{"formula": "β-Ga2O3", "case": "lithium replacing gallium complexed with sulfur replacing oxygen, charge -2, on the O site with 3 Ga at 1.84 to 1.94 Å and the Ga site with 4 O at 1.84 to 1.87 Å, atom: Li with 3 O at 1.82 to 1.87 Å and 1 S at 2.27 Å, part of the defect", "xc": "r²SCAN ΔSCF", "remark": "such values missed their lab check, which had only other elements", "core-level Li 1s binding-energy shift (relative to Li on Ga's site at charge -2) [eV]": -0.84, "initial-state part of the Li 1s shift (relative to Li on Ga's site at charge -2) [eV]": -0.45, "final-state (screening) part of the Li 1s shift (relative to Li on Ga's site at charge -2) [eV]": -0.39}